Simulation summary

[PET-OMAD-S (machine-learned potential)] Ca2PdZn2 (space group C2/m): volume = 21.2 Å³ per atom
[PET-MAD-S 1.6 (machine-learned potential)] BaGe2Mg4Si (space group #123): volume = 23.3 Å³ per atom
[GGA-PBEsol] CsO2Sb (space group #15): volume = 23.4 Å³ per atom
[PET-OMAD-S (machine-learned potential)] Ge3Mg8Sn (space group #221): volume = 22.4 Å³ per atom
[PET-MAD-S 1.6 (machine-learned potential)] Rb2Na2SeTe (space group P4mm): volume = 33.9 Å³ per atom
[HSE06] NbWMoSi6 (space group Fmm2): volume = 13.7 Å³ per atom
[PET-OMat-S (machine-learned potential)] IrMgMnZr (space group #216): volume = 16.8 Å³ per atom
[HSE12] AlNiPt2 (space group #123): volume = 13.3 Å³ per atom
[GGA-PBEsol] GeSn3Zr8 (space group #107): volume = 21.6 Å³ per atom
[GGA-PBEsol] VTiCN (space group P2/m): volume = 9.0 Å³ per atom
[GGA-PBEsol] LaPtIn3 (space group I4mm), +1% biaxial strain in the (001) plane: volume = 24.2 Å³ per atom
[PET-OMat-S (machine-learned potential)] cubic AlH6K2Li: volume = 12.0 Å³ per atom